{"compound": "Sc2IrPtIn4", "space_group": "Amm2", "system": "neutral vacancy on the scandium sublattice (next to 2 Ir), 24-atom simulation cell, with respect to the elemental phases", "method": "DFT (PBEsol)", "formation enthalpy [eV]": 2.77}
{"compound": "BaAuGa", "space_group": "P213", "system": "neutral vacancy on the gallium sublattice, 24-atom simulation cell, with respect to the elemental phases", "method": "DFT (PBEsol)", "formation enthalpy [eV]": 1.98}
{"compound": "Cd3Zn4Te7", "space_group": "P1", "system": "neutral vacancy on the tellurium sublattice (site 2 of 7), 42-atom simulation cell, with respect to the elemental phases", "method": "optB88-vdW", "remark": "doubtful: it includes the strain energy of another functional's geometry", "formation enthalpy [eV]": 2.29}
{"compound": "MgZn7O8", "space_group": "I-42m", "system": "neutral vacancy on the zinc sublattice (site 2 of 3), 32-atom simulation cell, with respect to the elemental phases", "method": "HSE06 hybrid DFT", "remark": "doubtful: it includes the strain energy of another functional's geometry", "formation enthalpy [eV]": 6.53}
{"compound": "PtSeTe", "space_group": "P-3m1", "system": "neutral Te-on-Pt antisite (next to 3 Se and 3 Te), 36-atom cell, from the pure elements", "method": "r2SCAN+D3(BJ)", "formation enthalpy [eV]": 1.89}
{"compound": "SrLaAuGe", "space_group": "F-43m", "system": "neutral N interstitial, 32-atom cell, from the pure elements", "method": "DFT (PBEsol)", "formation enthalpy [eV]": -0.56}
{"compound": "Y6C2N", "space_group": "C2/m", "system": "neutral vacancy on the carbon sublattice, 36-atom simulation cell, with respect to the elemental phases", "method": "r2SCAN meta-GGA", "formation enthalpy [eV]": 1.99}
{"compound": "Al5NAs4", "space_group": "Cm", "system": "neutral vacancy on the aluminum sublattice (site 1 of 5), 30-atom simulation cell, with respect to the elemental phases", "method": "r2SCAN meta-GGA", "formation enthalpy [eV]": 4.12}
{"compound": "Ti3Ag4", "space_group": "I4/mmm", "system": "neutral Ag-on-Ti antisite (next to 6 Ag and 8 Ti), 35-atom cell, Ag-rich", "method": "OFR2", "remark": "doubtful: it includes the strain energy of another functional's geometry", "formation enthalpy [eV]": 1.10}
{"compound": "CsRb2IrO4", "space_group": "I-4m2", "system": "neutral interstitial oxygen, 32-atom simulation cell, with respect to the elemental phases", "method": "vdW-DF-C09", "remark": "doubtful: it includes the strain energy of another functional's geometry", "formation enthalpy [eV]": -0.85}
{"compound": "Mg2CdZn5O8", "space_group": "R3m", "system": "neutral Cd interstitial, 48-atom cell, from the pure elements", "method": "DFT (PBEsol)", "formation enthalpy [eV]": 3.18}
{"compound": "BaCaAu2As2", "space_group": "P-3m1", "system": "neutral interstitial barium, 24-atom simulation cell, with respect to the elemental phases", "method": "DFT-LDA", "remark": "doubtful: it includes the strain energy of another functional's geometry", "formation enthalpy [eV]": 1.47}
{"compound": "Cu4TiTe4", "space_group": "I-42m", "system": "neutral Cu-on-Ti antisite, 36-atom cell, from the pure elements", "method": "DFT (PBEsol)", "formation enthalpy [eV]": 2.73}
{"compound": "BaTi2AlO6", "space_group": "Cm", "system": "neutral vacancy on the titanium sublattice (6-fold site), 30-atom simulation cell, with respect to the elemental phases", "method": "r2SCAN meta-GGA", "remark": "doubtful: the cell, or its vacuum, may be too small for this result", "formation enthalpy [eV]": 4.94}
{"compound": "Sr5Ag2In", "space_group": "Fmmm", "system": "neutral indium-on-silver antisite (site 2 of 2), 32-atom simulation cell, with respect to the elemental phases", "method": "r2SCAN+SOC", "remark": "doubtful: it includes the strain energy of another functional's geometry", "formation enthalpy [eV]": -0.43}
{"compound": "TaMnNi14", "space_group": "P4/mmm", "system": "neutral N interstitial, 32-atom cell, from the pure elements", "method": "PET-OMat-S (machine-learned potential)", "formation enthalpy [eV]": 0.34}
{"compound": "Ba8Pt2Pd3", "space_group": "C2/m", "system": "neutral palladium-on-platinum antisite, 26-atom simulation cell, with respect to the elemental phases", "method": "r2SCAN meta-GGA", "formation enthalpy [eV]": 0.75}
{"compound": "HfZrSSe3", "space_group": "P2/m", "system": "neutral interstitial hafnium, 24-atom simulation cell, with respect to the elemental phases", "method": "r2SCAN+rVV10", "remark": "doubtful", "formation enthalpy [eV]": -1.49}
{"compound": "Pd3In2S2", "space_group": "R-3m", "system": "neutral vacancy on the indium sublattice (6-fold site), 28-atom simulation cell, with respect to the elemental phases", "method": "DFT (PBEsol)", "formation enthalpy [eV]": 1.61}
{"compound": "Ca2Ru3CoGe4", "space_group": "P-4m2", "system": "neutral vacancy on the germanium sublattice (next to 1 Ge and 4 Ru), 30-atom simulation cell, with respect to the elemental phases", "method": "MACE-MPA-0 (machine-learned potential)", "formation enthalpy [eV]": 2.97}
{"compound": "Ca4MgGa3", "space_group": "P4/mmm", "system": "neutral vacancy on the gallium sublattice (site 2 of 3), 32-atom simulation cell, with respect to the elemental phases", "method": "TM", "remark": "doubtful: it includes the strain energy of another functional's geometry", "formation enthalpy [eV]": 1.60}
{"compound": "Pb3SnS4", "space_group": "P21/m", "system": "neutral vacancy on the sulfur sublattice (next to 5 Pb and 1 Sn), 32-atom simulation cell, with respect to the elemental phases", "method": "HSE06 hybrid DFT", "formation enthalpy [eV]": 2.09}
{"compound": "MgSc5Pt4", "space_group": "P4/mmm", "system": "neutral vacancy on the magnesium sublattice, 40-atom simulation cell, with respect to the elemental phases", "method": "DFT (PBEsol)", "remark": "doubtful", "formation enthalpy [eV]": 1.36}
{"compound": "Ca5Ag", "space_group": "C2/m", "system": "neutral vacancy on the calcium sublattice (10-fold site), 36-atom supercell, Ag-rich conditions", "method": "DFT (PBEsol)", "formation enthalpy [eV]": 0.99}